[r2SCAN+rVV10] LuKCs₂Cl₆ (Fm3̄m): net magnetic moment = 0.00 μB per atom
[r2SCAN+rVV10] β-Ga2Se3 (Cc): formation energy = -0.69 eV per atom [expt.: Ga2Se3 (cubic, F-43m): formation enthalpy -0.8474 eV/atom (298 K)]
[DD-RSH-CAM with spin-orbit coupling] Ga₂LiIBr₆ (P2₁): computed excess of the least direct gap over the band gap by DD-RSH-CAM = 0.00 eV
[r²SCAN] NiLiNa₂H₆ (Fm3̄m): density of H s states at the Fermi level = 0.052 per eV per atom of any kind